- ordered Ge$_{1.5}$Si$_{1.5}$N$_{4}$ (C2, monoclinic), +0.75% (010) biaxial strain: MACE-MPA-0 (machine-learned potential) strain energy E$_{s}$ 1.201 meV atom⁻¹, average in-plane stress (σ$_{xx}$ + σ$_{yy}$)/2 (tensile > 0) 2.352 GPa
- Rh2O3 (R-3c), -1.5% biaxial strain in the (10-10) plane: MACE-MPA-0+D3(BJ) (machine-learned potential) strain energy E$_{s}$ 4.534 meV atom⁻¹, average in-plane stress (σ$_{xx}$ + σ$_{yy}$)/2 (tensile > 0) -4.464 GPa
- ordered Ge$_{0.75}$Si$_{0.25}$ (P-6m2, hexagonal), +2% uniaxial deformation along [0001]: PET-OMAD-S (machine-learned potential) strain energy E$_{s}$ 3.643 meV atom⁻¹, uniaxial stress (+ tensile, − compressive) 2.590 GPa
- SnTiS$_{2}$Se$_{2}$ (P3m1, trigonal), -1% (0001) biaxial strain: DFT-LDA strain energy E$_{s}$ 2.213 meV atom⁻¹, average in-plane stress (σ$_{xx}$ + σ$_{yy}$)/2 (tensile > 0) -1.530 GPa
- Si$_{6}$Ge$_{5}$Sn (P3m1, trigonal), +2% uniaxial deformation along [0001]: PET-OMat-S (machine-learned potential) strain energy E$_{s}$ 3.707 meV atom⁻¹, uniaxial stress (+ tensile, − compressive) 2.574 GPa
- CuO (P4$_{2}$/mmc, tetragonal), +1.5% uniaxial deformation along [001]: PET-OMAD-S (machine-learned potential) strain energy E$_{s}$ 1.473 meV atom⁻¹, uniaxial stress (+ tensile, − compressive) 2.986 GPa
- wurtzite GaP, -0.75% (0001) biaxial strain: PBE+D3 strain energy E$_{s}$ 1.446 meV atom⁻¹, average in-plane stress (σ$_{xx}$ + σ$_{yy}$)/2 (tensile > 0) -1.486 GPa
- MnFe5 (P-3m1), +1.5% biaxial strain in the (0001) plane: MEAM (force field) strain energy E$_{s}$ 5.458 meV atom⁻¹, average in-plane stress (σ$_{xx}$ + σ$_{yy}$)/2 (tensile > 0) 4.813 GPa
- SrPd$_{2}$As$_{2}$ (I4/mmm, tetragonal), +2% (001) biaxial strain: PET-OMat-S (machine-learned potential) strain energy E$_{s}$ 4.977 meV atom⁻¹, average in-plane stress (σ$_{xx}$ + σ$_{yy}$)/2 (tensile > 0) 1.872 GPa
- Sr$_{2}$TiRuO$_{6}$ (P4/mmm, tetragonal), +3.6% (100) biaxial strain, out-of-plane dimension fixed: DFT (PBEsol) (remark: doubtful) strain energy E$_{s}$ 35.41 meV atom⁻¹, average in-plane stress (σ$_{xx}$ + σ$_{yy}$)/2 (tensile > 0) 12.68 GPa
- Hf$_{3}$Zr$_{3}$Al$_{6}$C$_{10}$ (P3m1, trigonal), +4.5% (11-20) biaxial strain, out-of-plane dimension fixed: r2SCAN meta-GGA (remark: doubtful) strain energy E$_{s}$ 69.50 meV atom⁻¹
- ordered SnS$_{0.5}$Se$_{0.5}$ (R-3m, rhombohedral), -3% (10-10) biaxial strain: TPSS strain energy E$_{s}$ 11.14 meV atom⁻¹, average in-plane stress (σ$_{xx}$ + σ$_{yy}$)/2 (tensile > 0) -2.208 GPa
- NaCuSe (P4/nmm, tetragonal), +1% uniaxial deformation along [110]: CHGNet 0.3.0 (machine-learned potential) strain energy E$_{s}$ 0.168 meV atom⁻¹, uniaxial stress (+ tensile, − compressive) 0.286 GPa
- Zn$_{3}$S$_{2}$Se (P3m1, trigonal), -1.5% (0001) biaxial strain: DFT (PBEsol) strain energy E$_{s}$ 4.825 meV atom⁻¹, average in-plane stress (σ$_{xx}$ + σ$_{yy}$)/2 (tensile > 0) -2.327 GPa
- BaPbSn$_{2}$O$_{6}$ (Amm2, orthorhombic), -1.6% (001) biaxial strain: vdW-DF-C09 strain energy E$_{s}$ 6.783 meV atom⁻¹, average in-plane stress (σ$_{xx}$ + σ$_{yy}$)/2 (tensile > 0) -4.894 GPa
- Ti$_{8}$C$_{5}$ (R-3m, rhombohedral), +0.75% uniaxial deformation along [0001]: PET-OMAD-S (machine-learned potential) strain energy E$_{s}$ 0.571 meV atom⁻¹, uniaxial stress (+ tensile, − compressive) 2.079 GPa
- Mg2PBr (P-6m2), +1.5% shear strain between [1-100] and [11-20]: MACE-MPA-0+D3(BJ) (machine-learned potential) strain energy E$_{s}$ -0.011 meV atom⁻¹, shear stress -0.011 GPa
- monoclinic ZrO$_{2}$, +1.6% (010) biaxial strain: MACE-MPA-0 (machine-learned potential) strain energy E$_{s}$ 5.517 meV atom⁻¹, average in-plane stress (σ$_{xx}$ + σ$_{yy}$)/2 (tensile > 0) 4.610 GPa
- NaNdS$_{2}$ (R-3m, rhombohedral), +1% (0001) biaxial strain, out-of-plane dimension fixed: PET-OMat-S+D3(BJ) (machine-learned potential) strain energy E$_{s}$ 1.879 meV atom⁻¹, average in-plane stress (σ$_{xx}$ + σ$_{yy}$)/2 (tensile > 0) 1.247 GPa
- NaBiTiSnO$_{6}$ (R3, rhombohedral), -2% uniaxial deformation along [11-20]: DFT (PBEsol) strain energy E$_{s}$ 2.848 meV atom⁻¹, uniaxial stress (+ tensile, − compressive) -3.502 GPa
- CuAu-ordered GaAs$_{0.5}$Sb$_{0.5}$ (P-4m2, tetragonal), -2.4% (001) biaxial strain: r2SCAN meta-GGA strain energy E$_{s}$ 10.31 meV atom⁻¹, average in-plane stress (σ$_{xx}$ + σ$_{yy}$)/2 (tensile > 0) -2.765 GPa
- Pb$_{2}$TiSnO$_{6}$ (I4mm, tetragonal), -1.5% (001) biaxial strain, out-of-plane dimension fixed: DFT (PBEsol) strain energy E$_{s}$ 7.381 meV atom⁻¹, average in-plane stress (σ$_{xx}$ + σ$_{yy}$)/2 (tensile > 0) -5.998 GPa
- Ga2TeSe (P3m1), +0.8% biaxial strain in the (0001) plane: PBE+D3(BJ) strain energy E$_{s}$ 0.885 meV atom⁻¹, average in-plane stress (σ$_{xx}$ + σ$_{yy}$)/2 (tensile > 0) 0.730 GPa
- Cu$_{2}$CdSn (P-6m2, hexagonal), +2.4% (11-20) biaxial strain: PET-OMat-S (machine-learned potential) strain energy E$_{s}$ 2.543 meV atom⁻¹, average in-plane stress (σ$_{xx}$ + σ$_{yy}$)/2 (tensile > 0) 0.853 GPa